We ran PBEsol on Au2Sn3 (space group P6_3/mmc) and found that its lowest optical phonon at the zone centre (negative if imaginary) is 26.21 cm⁻¹.

We ran r2SCAN on the (110) surface of Zr2CrZn (space group P4/mmm) (11.5 Å film) and found that its net moment is 0.45 μB per atom.

When FeRh2Al3 (space group P4/mmm) is calculated with HISS, the density of states within about 0.2 eV of the Fermi level is 0.162 states/eV per atom.

When the neutral hydrogen interstitial in PdAu14In (space group Amm2) (32-atom cell) is calculated with LDA, the density of states within about 0.4 eV of the Fermi level is 0.285 states/eV per atom.

We ran PBEsol on Au3In3Sb (space group R-3) and found that its energy of formation is -0.09 eV per atom.

We ran r2SCAN+rVV10 on the neutral hydrogen interstitial in NbWMo2Se8 (space group Cm) (24-atom cell) and found that its largest shift of a host atom is 0.050 Å.

We ran HSE06 on a substitutional titanium impurity at the scandium site in ScHfIr2 (space group P4/mmm) (1 in 8) and found that its density of states within about 0.4 eV of the Fermi level is 0.392 states/eV per atom.

When V2CS (space group R-3m) is calculated with PBEsol, the density of states within about 0.4 eV of the Fermi level is 0.667 states/eV per atom.

When La8SiGe7 (space group Cm) is calculated with HSE06, the volume is 26.8 Å³ per atom.

When Ta4WRu (space group P4/mmm) is calculated with r2SCAN, the lattice constant a is 3.203 Å, the lattice constant c is 9.833 Å, the density is 16.61 g/cm³, the mean distance to the nearest neighbour is 2.767 Å and the shortest distance between two atoms is 2.760 Å.

We ran HSE06+D3 on a 2D sheet of TiSnPt2Se8 (space group Cm) (3 layers) (remark: doubtful: the reference from which the result counts may be unsound) and found that its ionization potential is 5.82 eV.

When the (10-10) surface of PtNi3 (space group R-3m) (6.8 Å film) is calculated with MEAM (force field), the surface energy is 1.78 J/m².

When Ba3Mg2Al7 (space group C2/m) is calculated with HSE06, the density of states within about 0.4 eV of the Fermi level is 0.380 states/eV per atom.

We ran LDA on the (100) surface of TaRh2 (space group Cmmm) (7.8 Å film) (remark: doubtful: it includes the strain energy of another functional's geometry) and found that its surface energy is 3.33 J/m².

When a neutral carbon antisite on the silicon site (site 3 of 7) in Si13C (space group Imm2) (28-atom cell, C-rich) is calculated with r2SCAN, the defect formation energy is 2.23 eV.

We ran r2SCAN+D3(BJ)-ATM on a substitutional phosphorus impurity at the sulfur site in CuAlSSe (space group Cc) (1 in 10) and found that its substitution energy is 1.95 eV.